corundum-type In2O3 in #167 / TPSS / median energy of the optical transitions 7.338 eV
monoclinic ZrW2O8 in #12 / rSCAN / median energy of the optical transitions 7.088 eV
monoclinic Lu2W3O12 in #15 / DFT (r2SCAN) / median energy of the optical transitions 8.368 eV
triclinic Ag2B2TeSe3 in #1 / evGW0@PBEsol / median energy of the optical transitions 5.200 eV
HfZrSi2O8 in I-4m2 / DFT (PBEsol) / median energy of the optical transitions 9.412 eV
orthorhombic BaTeS3 in #62 / DFT (PBEsol) / median energy of the optical transitions 4.161 eV
tetragonal RaNa2SiS4 in #121 / MS-B86bl / median energy of the optical transitions 7.276 eV
rhombohedral Ga6N5P in #146 / hybrid DFT (HSE06) / median energy of the optical transitions 7.989 eV
wurtzite GaN in P63mc / DFT (PBEsol) / median energy of the optical transitions 7.479 eV
tetragonal ordered Zn0.2Cd0.8Se in #82 / mBJ / median energy of the optical transitions 6.106 eV
monoclinic ZrTeSe4 in #10, hafnium replacing zirconium, sublattice concentration 1/4 / rev-vdW-DF2 / median energy of the optical transitions 2.311 eV
ScNbO4 in Cmcm / hybrid DFT (HSE06) / median energy of the optical transitions 9.814 eV
monoclinic CsRbLiSb in #11 / revTPSS / median energy of the optical transitions 2.860 eV
ZnCdSe2 in Pmn21 / hybrid DFT (HSE06) / median energy of the optical transitions 6.263 eV / energy of mixing from ZnSe and CdSe in the P42/mnm structure 20.53 meV/atom
Mo3Si4Ge2 in C2 / hybrid DFT (HSE06) / median energy of the optical transitions 3.491 eV
monoclinic CdAl4P4S in #8 / MS0 / median energy of the optical transitions 5.706 eV